With DD-PBE0 on HSE06 geometries, we obtain for C_{O}-C_{O} in alpha-alumina (space group R-3c) (charge 0, spin 1, about C1 symmetry, nucleus: Al with 5 O at 1.87 to 2.02 Å and 1 C at 1.97 Å, 2.78 Å from the atom with the most spin) a quadrupole coupling constant CQ(²⁷Al) of -8.05 MHz and a spin density integrated over the atom's Voronoi cell of 0.066 electrons. With HSE06, we obtain for Sr on Al's site in wurtzite AlN (space group P63mc) (charge +1, spin 1, about Cs symmetry, nucleus: Al with 4 N at 1.87 to 1.90 Å, 4.51 Å from the atom with the most spin, mean of 2 alike) a quadrupole coupling constant CQ(²⁷Al) of -2.68 MHz, a η_EFG of 0.63, a spin density integrated over the atom's Voronoi cell of 0.005 electrons, a p-orbital spin population in the atom's PAW sphere of 0.003 electrons and a d contribution to the site's PAW-sphere spin magnetisation of 0.002 electrons.